DFT results

compound	symmetry	system	method	remark	result
ZrCu3LiSe4	P-43m	-	PBEsol	-	mean atomic volume 21.0 Å^3/atom
CoSc4Sb	C2/c	(001) surface plane, 12.6 Å thin film	r2SCAN	-	average distance from each atom to its closest neighbor 2.611 Å; film thickness measured between the outermost atomic centers 11.84 Å; minimum distance between any two atoms 2.398 Å
RuHf2	P4/mmm	-	optPBE-vdW	doubtful: it includes the strain energy of another functional's geometry	E_form -0.51 eV per atom
Zn2MgS2Se	Imm2	(100) surface plane, 9.7 Å thin film	PBEsol	-	computed band gap 2.32 eV
NaK5P2	P3m1	-	SevenNet-0 (machine-learned potential)	-	frequency of the highest optical mode at Γ in the computed cell 170.5 cm^-1
Pd2ScMg2	P-3m1	substitutional Cu impurity at the Mg site (CuMg), site fraction 1/12	LDA	doubtful: it includes the strain energy of another functional's geometry	substitutional energy 1.04 eV
Al4InAs3Sb2	Cm	neutral In-on-As antisite defect (InAs) (site 2 of 3), 30 atoms per supercell	sX-LDA	doubtful	computed widest DOS gap near the Fermi level E_F 0.389 eV; M_tot per cell 2 μ_B
Ti6CSb	R-3	substitutional Sn impurity at the Sb site (SnSb), site fraction 1/4	r2SCAN	-	DOS near E_F (about ±0.4 eV) 0.730 states/eV per atom
Rb4CsI5	R-3m	substitutional Ba impurity at the Rb site (BaRb) (site 2 of 2), site fraction 1/12	LDA	doubtful: it includes the strain energy of another functional's geometry	substitutional energy 0.93 eV
NiNbZrP	P2_1/m	(010) surface plane, 3.6 Å thin film	TM	doubtful: it includes the strain energy of another functional's geometry	surface energy γ 2.63 J/m²
ZrHfSr2O6	I4/m	-	WC	-	electron effective mass m* 0.64 mₑ
GaY8Te4S3	R-3m	-	HSE06	-	DOS near E_F (about ±0.4 eV) 0.307 states/eV per atom
Sn8NiMn3	P422	-	PBEsol	not the ground state	E_form -0.07 eV per atom
Ag6YMg	C2/m	-	r2SCAN	-	DOS near E_F (about ±0.4 eV) 0.365 states/eV per atom
TiTa5C5Si	Cm	substitutional O impurity at the C site (OC) (site 4 of 5), 10% O substitution	HSE06	-	DOS near E_F (about ±0.4 eV) 0.270 states/eV per atom
kotulskite (palladium monotelluride)	-	(11-20) surface plane, 8.3 Å thin film	vdW-DF3-opt1	-	work function 4.99 eV
Y8Ca	I4/mmm	-	MS-PBEl	-	DOS near E_F (about ±0.4 eV) 1.690 states/eV per atom
Y4Ir7Ge6	Im-3m	neutral Ge-on-Ir antisite (4-fold site), 34-atom cell	AM05	-	DOS near E_F (about ±0.4 eV) 0.280 states/eV per atom
MgPSe3	-	substitutional Te impurity at the Se site (TeSe) in a sheet, site fraction 1/24	HSE06	-	cell parameter a 6.441 Å; z_max − z_min of the atomic positions 3.712 Å; average distance from the dopant atom to the nearest neighboring atom 2.411 Å; relative change in area per atom 0.739 %
GaCu2AgS4	Pmn2_1	neutral Ga vacancy (VGa), 32-atom cell, μ_i = μ_i(pure element)	r2SCAN	-	energy of formation 3.87 eV
InKH	R-3m	(11-20) surface plane, 10.2 Å thin film	HSEsol	doubtful: it includes the strain energy of another functional's geometry	surface energy γ 0.45 J/m²
HgCd2Mg2SSe4	Pm	-	r2SCAN	-	electron effective mass m* 0.12 mₑ
BiY8Te4Se3	R-3m	substitutional S impurity at the Se site (SSe), site fraction 1/6	r2SCAN	-	cell parameter a 8.497 Å; cell parameter along the c axis 21.12 Å; mean distance between the dopant and its 6 nearest neighbours 2.705 Å; per-atom volume change ΔV/V_0 -0.526 %
In4Ga2PAs5	C2	neutral Ga vacancy, 36-atom cell	r2SCAN	-	average outward breathing displacement of the defect's nearest neighbours -0.106 Å; maximum atomic displacement in the host lattice 0.199 Å